First-principles data

When an In atom (with a share of the trapped electrons; neighbours O at 2.09, 2.13, 2.16, 2.23 and 2.38 Å; nearest metal In at 2.88 Å; 2.01 Å from the defect) at an O vacancy (charge 0; the missing O was bonded to 3 In; nearest metals In at 1.9 Å, In at 2.0 Å, In at 2.1 Å, Zn at 2.9 Å and Ga at 3.4 Å) in amorphous InGaZnO4 (cooled at 3 K/ps) is calculated with r2SCAN (remark: a learned potential made the glass), the s-electron gain inside the atomic sphere vs. the same atom with no defect is 0.04.